crystal	space group	theory	result
Ta3Ti3Ge2Si	P-62m	r²SCAN+D3(BJ)+SOC	E$_{f}$ -0.61 eV per atom
AlB$_{3}$As$_{4}$	R3m, No. 160	r2SCAN	volume per atom 15.8 Å3/atom
MnCu$_{2}$Al Heusler alloy	-	LDA	E$_{f}$ -0.05 eV per atom
Ba$_{2}$Se$_{3}$ (barium selenide)	Cmc2$_{1}$, No. 36	r²SCAN+D4	mean high-frequency relative permittivity 7.165; long-wavelength index of refraction (isotropic average) 2.677